DFT results

c-elemental silicon, Au_{Si}–O_{i} pair, most stable geometry for each charge state
functional: DD-r2SCAN
minimum principal component of the elastic dipole tensor for q = 0 (positive = expansive): 0.0 eV
intermediate eigenvalue of the elastic dipole tensor in charge state 0 (positive for lattice expansion): 4.7 eV
largest principal value of the elastic dipole tensor in charge state 0 (positive for lattice expansion): 20.2 eV

hexagonal lanthanum(III) oxide, Al_{La}–Hf_{La} pair, charge +1, C1 but nearly Cs symmetry, local vibrational mode: the 4th highest of 5
functional: r2SCAN meta-GGA
proportion of the vibrational mode's kinetic energy carried by an O neighbour 1.81 Å away from the Al of the defect (greater share of 2 such neighbours): 0.29
fractional contribution to the mode's kinetic energy from the smaller contributor of 2 oxygen atoms 1.81 Å from the defect's aluminum: 0.24
fraction of the mode's kinetic energy localized on the defect's Al atom: 0.11
modal KE fraction (nearby O, higher value of 2): 0.08
mode kinetic energy fraction on the smaller contributor of 2 nearby O atoms: 0.07
normalized kinetic energy distribution (KED) weight in the mode for a neighboring O atom 1.78 Å away from the defect's Al: 0.05

bare β-Ga2O3(010), ordered monolayer of the alcohol C12H26O (R-OH → RO* + H*, R = dodecyl, H* on a surface anion), 2.91 molecules per nm², 2 per cell
functional: optB88-vdW on rev-vdW-DF2 geometries
remark: this kind of calculation missed its lab check; such changes were mostly too negative
ΔWF upon coating (vacuum-level offset, band bending not included): -1.36 eV

hafnium dioxide (Pca21, No. 29), S_{O}–v_{O} pair, lowest-energy state along the hop path
functional: DFT (PBEsol)
remark: a rival form or path lies close; not checked against measurements
minimum principal component of the elastic dipole tensor for q = 0 (positive = expansive): -1.9 eV
intermediate eigenvalue of the elastic dipole tensor in charge state 0 (positive for lattice expansion): 7.4 eV
largest principal value of the elastic dipole tensor in charge state 0 (positive for lattice expansion): 19.6 eV